Simulation summary

Task: estimate the harmonic transition-state theory on r2SCAN+rVV10//rev-vdW-DF2 result for the loss of one H atom from adsorbed CH3C(CH)CHC(CH2)CH3 to the Ru(0001) surface, leaving CH3C(C)CHC(CH2)CH3* and H* (remark: the same calculation in rev-vdW-DF2 missed its lab check on barriers).
Answer: log10 k_fwd (s⁻¹) at 200 °C 12.1, log10 k_fwd (s⁻¹) at 300 °C 12.4, log10 k_fwd (s⁻¹) at 400 °C 12.5 and log10 of the reverse rate constant in s⁻¹ at 300 °C, per site at unit coverages 7.5

Q: What does DFT (PBEsol) give for randomly placed Si vacancies in TiSi2 (Cmcm) (12.1 per 100 lattice sites, or 18% of the Si sites)?
A: The DOS at EF is 0.57 states/(eV atom).

Q: What does r2SCAN-D4//ωB97X-D3(BJ) give for gaseous SiEt(NMe2) (name: (dimethylamido)(ethyl)silicon) (remark: not checked against measurements; more diffuse functions might bind the anion more; the ion is at best metastable)?
A: The electron affinity E(optimized neutral) − E(optimized anion) is 0.11 eV and the vertical detachment energy of the anion is 0.43 eV.

Task: estimate the binary-encounter-Bethe (BEB) theory on Hartree-Fock orbitals with an ωB97M-V threshold result for gaseous NEtMe (name: ethylmethylaminyl radical) (remark: not checked against measurements).
Answer: total electron-impact ionization cross section Q_ion(10 eV) 0.0470 Å², total electron-impact ionization cross section Q_ion(12 eV) 0.221 Å², total electron-impact ionization cross section Q_ion(15 eV) 0.873 Å², total electron-impact ionization cross section Q_ion(20 eV) 2.89 Å², total electron-impact ionization cross section Q_ion(30 eV) 6.22 Å² and total electron-impact ionization cross section Q_ion(50 eV) 9.17 Å²

Q: What does r2SCAN meta-GGA give for S-doped InAs (F-43m, 2.8×10²⁰ cm⁻³, 1.56% of As sites substituted) (periodic dopant array, charge state q = 0, cell fixed to the undoped r2SCAN+rVV10 lattice, no SOC) (remark: not checked against measurements)?
A: The n/ND is 1.

Q: What does r2SCAN on r2SCAN+rVV10 geometries give for a C atom (bonded to 3 H and Si; C-Si 1.85 Å) of intact adsorbed SiMe3(NHSiMe3) on clean surface of InGaZnO4 in the amorphous phase (adsorbed at an areal density of 0.86/nm²) (remark: one small patch, and a learned potential made the glass; a bond of the surface opens)?
A: The atoms-in-molecules (AIM) charge on C in the ground state is -0.86 e, the final-state Bader charge of C, including the core-hole charge is -1.49 e and the increase in the adsorbate's Bader electron population with the core hole (an overestimate of the charge transfer) is 0.10.

Task: estimate the ωB97X-D3(BJ) result for gaseous MoOClI⁺ (doublet, cation of: chloroiodooxomolybdenum).
Answer: Mo–O interatomic distance 1.619 Å, Mo–Cl interatomic distance 2.175 Å, Mo–I interatomic distance 2.480 Å, Cl–Mo–I angle 114 °, Cl–Mo–O angle 112 ° and I–Mo–O angle 110 °

Q: What does HSE06-D3(BJ)//r2SCAN+rVV10 give for the reaction N-H* + MoO2Cl2 → N-MoO2Cl* + HCl at a full inhibitor layer of methanesulfonic acid (bound by MeSO3H + NH2* → CH3SO3* + NH3; 3.4 per nm²) on a-Si3N4 surface bearing 4.3 NH2 groups and 4.3 NH groups per nm² (1.16 nm² surface unit cell) (remark: not checked against measurements; its edge-sharing tetrahedra may be unusually reactive; one patch of a glass that a learned potential made; the slab has a lower form)?
A: The ETS relative to the separated reactants is 0.84 eV, the barrier height measured from the adsorbed state is 1.73 eV, the reaction energy to the adsorbed products, relative to the separated reactants is -0.17 eV and the reaction energy from the separated reactants to the separated products is 0.15 eV.